Formula	Symmetry	System	Method	Remark	Result	lab value
SmPdAl	Pnma, no. 62	-	DFT-r2SCAN	-	E_f -0.9 eV atom⁻¹	-
LiLa2Rh2(100) surface	P4/mbm, no. 127	-	DFT-r2SCAN	-	E_surf 0.6 J m-2	-
CeRh2In(111) surface	Fm-3m, no. 225	-	DFT-PBE	-	E_surf 1.0 J m-2	-
tetragonal scheelite BiVO4	-	-	DFT-HSE06	-	computed band gap 3.2 eV	-
GaAs, doped with 10^16.4 cm⁻³ Mg, grown at 500 °C with anion share 0.5 and 10^−1 bar of hydrogen, annealed at 400 °C	-	-	HSE (33% exact exchange) defect energies in mass action	an upper limit	log10 of the compensating charge density in cm⁻³ 12	-
NdNi2Sb2(010) surface	Pnma, no. 62	-	DFT-r2SCAN	-	adsorption energy of intact CH4 (r²SCAN) -0.22 eV	-
rock-salt HgO	-	-	DFT-PBE	-	E_f -0.1 eV atom⁻¹	HgO (hexagonal): formation enthalpy = -21.4 kcal/mol (red form)
LaMg3Ru2	P6/mmm, no. 191	-	DFT-r2SCAN	-	volumetric mass density 5.64 g/cc; formation energy with respect to competing phases 260 meV per atom; E_coh per atom 3.54 eV atom⁻¹; electronic DOS g(EF) 0.74 per eV per atom	-
YTeI	Pmmn	-	rev-vdW-DF2	-	mean atomic volume 38 Å³ per atom	-
Ba(OH)Br·2H2O	P4/nmm, no. 129	-	DFT-r2SCAN	-	net magnetization 0.0 μB/atom	-
ZrTeSe	F-43m, no. 216	-	r2SCAN+rVV10	-	mean atomic volume 29 Å³ per atom	-
CaIn2Se4	I-4, no. 82	-	HSE06+D3	-	computed lowest direct bandgap 2.68 eV; volumetric mass density 5.14 g/cc	-
Lu5In3	P6_3/mcm, no. 193	-	DFT-PBE	-	net magnetization 0.0 μB/atom	-
AcCuC	C2/m	-	DFT-r2SCAN	-	E_f -0.2 eV atom⁻¹	-
BiMgSbO6	P4_2nm, no. 102	-	DFT-r2SCAN	-	mean atomic volume 12 Å³ per atom	-
BaRu2Ge2	I4/mmm	(001) surface	DFT-PBE	-	WF 1.7 eV	-
Li2Ac3Rh7(0001) surface	P6_3/mmc, no. 194	terminated at a different atomic plane	DFT-r2SCAN	-	E_surf 1.4 J m-2	-
KLiPt3Ga4	P4/mmm	-	DFT-PBE	-	formation energy with respect to competing phases 23 meV per atom; electronic DOS g(EF) 0.38 per eV per atom	-
ZnGaON	Pmc2_1, no. 26	-	DFT-HSE06	-	computed lowest direct bandgap 1.85 eV	-
GeSi10N12(100) surface	I-43m, no. 217	-	DFT-r2SCAN	-	E_surf 2.7 J m-2	-
30 nm layer of Al4Ga20In12N36:Ba	-	-	VASP (PBE+U)	-	transition level referenced to the VBM 1.016 eV; activation energy for electron capture 0.360 eV; common logarithm of the Shockley–Read–Hall recombination lifetime -5.51 s; log10(IQE) at J = 10 A cm⁻² 1.94 %	-
Tl2BrF	I4/mcm	-	DFT-HSE06	-	computed band gap 2.5 eV	-
Sc2Rh5B2Sb	P4/mbm	-	DFT-PBEsol	-	net magnetization 0.0 μB/atom	-
BaCu2(0001) surface	P6/mmm, no. 191	-	DFT-r2SCAN	-	E_surf 0.8 J m-2	-